Computed values

ordered PbS0.25Se0.25Te0.5 (space group P2/m), under +5.4% shear between [100] and [010]
functional: LDA
strain energy per atom: 9.097 meV per atom
shear stress σs: 1.873 GPa

ordered W0.5Mo0.5N (space group P3m1), under biaxial strain of -1.5% in the (10-10) plane
functional: PBE
strain energy per atom: 7.380 meV per atom
mean in-plane stress σ∥ (positive = tensile): -6.007 GPa

RbZn4As3 (space group P4/mmm), biaxially strained by +1.5% in the (001) plane, cell otherwise fixed
functional: LDA
strain energy per atom: 2.938 meV per atom
mean in-plane stress σ∥ (positive = tensile): 1.642 GPa

low quartz (silicon dioxide), uniaxial strain ∥ [1-100]: +2%
functional: rigid-ion Morse (force field)
strain energy per atom: 1.184 meV per atom
uniaxial stress (tension positive): 1.502 GPa

ordered Sn0.5Si0.5O2 (space group Cmmm), under biaxial strain of +0.75% in the (001) plane
functional: rev-vdW-DF2
strain energy per atom: 1.356 meV per atom
mean in-plane stress σ∥ (positive = tensile): 2.787 GPa

CuGaPCl (space group I212121), -1.5% biaxial strain in the (001) plane, other dimensions held
functional: PET-OMAD-S (machine-learned potential)
strain energy per atom: 3.712 meV per atom
mean in-plane stress σ∥ (positive = tensile): -1.969 GPa

lithium orthogermanate (Li4GeO4) (space group P-1), under biaxial strain of -2% in the (001) plane
functional: PBEsol
strain energy per atom: 4.435 meV per atom
mean in-plane stress σ∥ (positive = tensile): -3.284 GPa

wurtzite AlP (space group P63mc), -1% biaxial strain in the (0001) plane
functional: PBEsol
strain energy per atom: 2.460 meV per atom
mean in-plane stress σ∥ (positive = tensile): -1.939 GPa

gallium(II) telluride (GaTe), nanosheet, +1.2% equibiaxial in-plane strain
functional: LDA
strain energy per atom: 2.297 meV per atom
average in-plane stress (tensile positive): 0.928 N/m

Mg3CdZn2O6 (space group Cm), uniaxial strain ∥ [010]: +3%
functional: MACE-MPA-0 (machine-learned potential)
strain energy per atom: 3.595 meV per atom
uniaxial stress (tension positive): 2.910 GPa

14H-carborundum, uniaxial strain ∥ [11-20]: +1.6%
functional: PET-MAD-S 1.6 (machine-learned potential)
strain energy per atom: 3.380 meV per atom
uniaxial stress (tension positive): 6.545 GPa

ordered Si0.5Ge0.5 (space group Cm), ε = +3% along [100], all other strain components zero
functional: LDA
strain energy per atom: 9.369 meV per atom
uniaxial stress (tension positive): 4.752 GPa

ScCu2InO4 (space group P2/m), ε = -4.5% along [100], all other strain components zero
functional: PBEsol
strain energy per atom: 16.73 meV per atom
uniaxial stress (tension positive): -8.834 GPa

Na2O (space group Fm-3m), +2.4% biaxial strain in the (110) plane
functional: PET-OMat-S (machine-learned potential)
strain energy per atom: 4.492 meV per atom
mean in-plane stress σ∥ (positive = tensile): 1.955 GPa

Ta2NbSbO10 (space group Pm), ε = +2% along [100], all other strain components zero
functional: PET-OMAD-S (machine-learned potential)
strain energy per atom: 6.606 meV per atom
uniaxial stress (tension positive): 6.811 GPa

RbAuC2N2 (space group R-3), +1.6% biaxial strain in the (0001) plane
functional: PET-OMat-S (machine-learned potential)
strain energy per atom: 0.321 meV per atom
mean in-plane stress σ∥ (positive = tensile): 0.123 GPa

ordered W0.5Mo0.5S2 (space group P-6m2), uniaxial strain ∥ [11-20]: -1.2%
functional: GFN1-xTB (tight binding)
strain energy per atom: 1.353 meV per atom
uniaxial stress (tension positive): -2.107 GPa

C15 Laves phase BaPd2, under biaxial strain of +2.4% in the (001) plane
functional: RPBE
strain energy per atom: 4.966 meV per atom
mean in-plane stress σ∥ (positive = tensile): 1.434 GPa

Si4Ge3C (space group P-43m), under biaxial strain of +3% in the (001) plane
functional: PBE
remark: doubtful: it includes the strain energy of another functional's geometry
strain energy per atom: -1.387 meV per atom

rock-salt NaBr (space group Fm-3m), +1.5% biaxial strain in the (001) plane
functional: PET-OMat-S (machine-learned potential)
strain energy per atom: 1.564 meV per atom
mean in-plane stress σ∥ (positive = tensile): 0.574 GPa

FePtPdNi (space group Cmmm), -0.75% biaxial strain in the (001) plane
functional: PET-OMat-S (machine-learned potential)
strain energy per atom: 1.508 meV per atom
mean in-plane stress σ∥ (positive = tensile): -2.348 GPa

Janus PtSSe, under biaxial strain of +1.6% in the (0001) plane
functional: PBE+D3(BJ)
strain energy per atom: 6.270 meV per atom
mean in-plane stress σ∥ (positive = tensile): 3.435 GPa

CoAgCu (space group P3m1), under biaxial strain of -4.5% in the (0001) plane
functional: MACE-MPA-0 (machine-learned potential)
strain energy per atom: 62.40 meV per atom
mean in-plane stress σ∥ (positive = tensile): -18.10 GPa

FeSi-type RuGe, biaxially strained by +3% in the (001) plane, cell otherwise fixed
functional: PET-OMat-S (machine-learned potential)
strain energy per atom: 27.64 meV per atom
mean in-plane stress σ∥ (positive = tensile): 9.331 GPa